Simulation summary

With r2SCAN+U, we obtain for Li₄Mg₂Mn₂Sc₃AlO₁₂ (space group C2) a formation energy of -3.0 eV per atom.